Computed values

As2 Bi1 Sb1 in Pm, no. 6, Si incorporated on the As sublattice (next to 2 Bi and 4 Sb), 1 out of 16 by PBEsol -> DOS near E$_{F}$ (about ±0.4 eV) 0.222 states/eV per atom
Ag2ClBr in Fmm2, (010) surface, 5.9 Å film by PBEsol+D3(BJ) (remark: doubtful: it includes the strain energy of another functional's geometry) -> surface energy per unit area 0.24 J/m2
YbPdTl in P31m, Zn substituting for Tl, 1 in 9 by HISS (remark: doubtful) -> DOS near E$_{F}$ (about ±0.4 eV) 0.366 states/eV per atom
Hf2 Mn1 Pd9 in P4/mmm, no. 123, Nb incorporated on the Hf sublattice, 1 out of 4 by PET-OMat-S (machine-learned potential) -> energy of substitution 1.83 eV
monoclinic ZnAs$_{2}$, Ni incorporated on the Zn sublattice (site 1 of 2), 1 out of 8 by r2SCAN (remark: doubtful: the moment doesn't fit the electron count, so bands are partly filled on this k-mesh) -> net spin magnetisation per cell 0.988 μ_B, max. atomic spin moment m$_{s}$ 0.596 μ_B
ordered Hf$_{1.5}$Ti$_{0.5}$BiP in P3m1, no. 156, Sb incorporated on the Bi sublattice (next to 6 Hf), 1 out of 8 by r2SCAN+SOC -> DOS near E$_{F}$ (about ±0.4 eV) 0.322 states/eV per atom
C1 Ga2 Ru2 Y1 in P4/mmm, no. 123, Cu incorporated on the Ru sublattice, 1 out of 8 by r2SCAN -> DOS near E$_{F}$ (about ±0.4 eV) 0.432 states/eV per atom
As1 Cu1 K2 P1 Rb3 in R3m, no. 160 by optB88-vdW -> atomic volume 31.8 Å^3/atom
Se2 Sn1 Zn1 in Pmmn, no. 59, neutral H interstitial, 32 atoms/cell by HSE06 -> computed widest DOS gap near the Fermi level E$_{F}$ 0.370 eV, computed gap between the highest occupied and lowest unoccupied levels 0.000 eV
Ti8ZnSb2 in P-1, neutral Ti vacancy (site 2 of 4), 33-atom cell by HSE06 (remark: doubtful: the average over energy may be far from the value at the Fermi level itself, and can even change the other way) -> DOS near E$_{F}$ (about ±0.4 eV) 0.678 states/eV per atom
Mo5 V4 (110) surface in C2/m, no. 12, 14.9 Å thick layer by HSE06 -> computed E$_{gap}$ 0.00 eV
Fe1 In1 O8 Ta2 in Cm, no. 8 by WC -> max. atomic spin moment m$_{s}$ 3.957 μ_B
Ca1 Rh1 Si1 in P4/nmm, no. 129, In incorporated on the Si sublattice, 1 out of 8 by PBEsol -> energy of substitution 1.12 eV
ordered In$_{0.6}$Al$_{0.4}$P$_{0.6}$Sb$_{0.4}$ (010) surface in Cm, no. 8, 8.4 Å thick layer by HSE06 -> electron affinity 3.80 eV
Ca1 O1 S1 Zn1 in Pmm2, no. 25 by PBEsol (remark: doubtful: the cell and its end members may not have kept one structure) -> formation energy referenced to the Pmmn phases of CaZnO$_{2}$ and CaZnS$_{2}$ 193.7 meV per atom
ordered In$_{0.25}$Ga$_{0.75}$Se$_{0.75}$S$_{0.25}$ in R3m, no. 160, neutral antisite Ga on the Se sublattice (site 1 of 3), relative to the pure elements, supercell of 32 atoms by PET-OMat-S+D3(BJ) (machine-learned potential) -> formation enthalpy 2.89 eV
Ag2SiSeTe2 in Cmc21 by LC-ωPBE -> computed E$_{gap}$ 5.75 eV
CaMg6Cu6 in P6/mmm, neutral Mg vacancy (14-fold site), 39-atom cell by PBEsol -> DOS near E$_{F}$ (about ±0.4 eV) 0.419 states/eV per atom
Cr1 W2, film with its surfaces parallel to the (101) planes, ~12 Å thick ({310} of the parent cubic lattice), outermost W replaced by Mn by r2SCAN (remark: doubtful) -> DOS near E$_{F}$ (about ±0.2 eV) 0.617 states/eV per atom, spin polarization around the Fermi energy 15.90 %, max. atomic spin moment m$_{s}$ 3.718 μ_B
As1 Cu3 S4 in P$\bar{4}$3m, no. 215 by PBEsol -> DOS near E$_{F}$ (about ±0.4 eV) 0.392 states/eV per atom
Ag1 Cu1 Y1 (110) surface in I4mm, no. 107, 12.5 Å thick layer by LDA -> E$_{vac}$ − E$_{F}$ 3.71 eV
Co2 Pt1, film with its surfaces parallel to the (110) planes, ~7 Å thick ({100} of the parent cubic lattice), outermost Co replaced by Ni by AM05 -> E$_{vac}$ − E$_{F}$ 4.76 eV
Cl1 Cs1 H1 O1 Rb1 in Cm, no. 8 by HSEsol -> computed E$_{gap}$ 4.60 eV
Cu1 Ir2 Zr1 in P4/mmm, no. 123, neutral C interstitial, 32 atoms/cell by HSE06 -> DOS near E$_{F}$ (about ±0.4 eV) 0.294 states/eV per atom
Mn1 Ni2 Zn1 (100) surface in I4/mmm, no. 139, 5.6 Å thick layer by r2SCAN -> magnetic moment per atom 1.22 Bohr magnetons per atom
La4 Pt1 in I4/m, no. 87, Ag incorporated on the Pt sublattice, 1 out of 5 by SOGGA -> energy of substitution 1.49 eV
Sr3TaN3 in Cmcm by PBEsol -> atomic volume 19.7 Å^3/atom
Al3 Ga2 N6 Sc1 in P3m1, no. 156, neutral antisite Ga on the Al sublattice (site 1 of 3), 36 atoms/cell by r2SCAN -> mean outward displacement of first-shell atoms from the defect site 0.051 Å, maximum displacement of a host atom from its unrelaxed position 0.053 Å
Al1 Ti2 (10$\bar{1}$0) surface in P6$_{3}$/mmc, no. 194, 11.7 Å thick layer by r2SCAN+rVV10 -> surface energy per unit area 2.59 J/m2
Ge3 Ru1 Sr1 (10$\bar{1}$0) surface in P6$_{3}$/mmc, no. 194, 10.6 Å thick layer by r2SCAN -> E$_{vac}$ − E$_{F}$ 3.57 eV
Al3 Co1 Ni1 Rh1 (11$\bar{2}$0) surface in P3m1, no. 156, 4.1 Å thick layer by HSE06 (remark: doubtful) -> E$_{vac}$ − E$_{F}$ 4.76 eV
Ba1 O8 V3 in P2$_{1}$/m, no. 11, Sr incorporated on the Ba sublattice, 1 out of 4 by PBE0 (remark: doubtful) -> computed widest DOS gap near the Fermi level E$_{F}$ 3.553 eV